crystal & space group & system & functional & remark & result \\
\hline
GeTiTe3 & - & neutral Te vacancy (V_Te) in a sheet, 30-atom supercell, referenced to the pure elements & r2SCAN+D3(BJ) & doubtful: it includes the strain energy of another functional's geometry & defect formation enthalpy ΔH_f 0.84 eV \\
Ti3Pd4 & R-3 & substitutional Cu on the Pd site (Cu_Pd) (8-fold site), 1 out of 16 & MACE-MPA-0 (machine-learned potential) & - & substitution energy E_sub 0.72 eV \\
HfTiSnSe3S3 & Cm & - & PET-OMat-S+D3(BJ) (machine-learned potential) & - & enthalpy of formation -1.02 eV/atom \\
TaPd11Sn4 & Ama2 & distant pair & HSE06 hybrid DFT & doubtful: it includes the strain energy of another functional's geometry & E(pair) − E(isolated defects) -0.422 eV \\
ordered Hg0.75Zn0.25Te & Pc & - & PET-MAD-S 1.6+D3(BJ) (machine-learned potential) & - & enthalpy of formation -0.28 eV/atom \\
SrCaNI(11-20) surface & R-3m & thickness t = 7.7 Å & HISS & - & theoretical E_gap 2.25 eV \\
NiGe2(110) surface & Fm-3m & thickness t = 10.0 Å & DFT (PBEsol) & - & electron work function 4.71 eV \\
Sc5Ge3 & P63/mcm & Zr substituting for Sc (8-fold site), 1 in 20 & optB88-vdW & - & N(E) within ~0.4 eV of E_F 0.708 states/eV per atom \\
Au2In & I4/mmm & Cu substituting for Au, 1 in 18 & r2SCAN meta-GGA & - & N(E) within ~0.4 eV of E_F 0.309 states/eV per atom \\
Y3AsS2 & Immm & - & r2SCAN+rVV10 & - & enthalpy of formation -2.23 eV/atom \\
LaRhSn & P-62m & - & HSE06 hybrid DFT & - & N(E) within ~0.2 eV of E_F 0.631 states/eV per atom \\
TlCdZrF7 & Cmcm & neutral Tl-on-Zr antisite (Tl_Zr), supercell of 40 atoms & r2SCAN+rVV10 & - & total magnetic moment per cell 1 μB; highest spin moment of any atom 0.200 μB \\
InSn5Ge6Si4 & P1 & near configuration & r2SCAN meta-GGA & - & d_min(In–In) 2.812 Å \\
Sc3VRu4 & P4/mmm & - & PET-OMat-S (machine-learned potential) & without LO-TO splitting & ω_max(Γ) 325 cm^-1 \\
Hg2ZnCd3S2Se4 & P1 & - & r2SCAN meta-GGA & - & v_t (polycrystal) 1.668 km s⁻¹; Debye temperature from elastic wave velocities 187.0 K \\
In2AlPSb2(100) surface & I-4m2 & thickness t = 8.8 Å & DFT (PBEsol) & - & EA 3.99 eV \\
CsLaTe2(11-20) surface & R-3m & thickness t = 7.0 Å & r2SCAN meta-GGA & - & surface energy per unit area 0.47 J/m² \\
CaPd2NiGa4(10-10) surface & R-3m & thickness t = 6.0 Å & DFT (PBEsol) & - & average distance from each atom to its closest neighbor 2.513 Å; separation of the film's two opposite outermost atomic planes 5.262 Å; minimum atomic pair distance r_min 2.305 Å \\
Hf3PtSe8 & C2/m & - & r2SCAN+D3(BJ)-ATM & - & enthalpy of formation -1.24 eV/atom \\
TiNbS4 & P2/m & - & rev-vdW-DF2 & - & cell volume per atom 18.8 Å^3/atom \\
delta-Pd2Al3 & P-3m1 & substitutional Ni on the Al site (Ni_Al) (11-fold site), 1 out of 27 & optB86b-vdW & doubtful: it includes the strain energy of another functional's geometry & substitution energy E_sub 1.49 eV \\
Pd20AgAu3 & I4/mmm & - & DFT (PBEsol) & - & enthalpy of formation -0.02 eV/atom \\
BaRh2Zn2 & I4/mmm & substitutional La on the Ba site (La_Ba), 1 out of 5 & optB88-vdW & doubtful: it includes the strain energy of another functional's geometry & substitution energy E_sub -1.24 eV \\
ordered Hf0.5Ti1.5Ru & Amm2 & - & r2SCAN meta-GGA & - & average distance between Ti and its 14 nearest neighbours 2.947 Å \\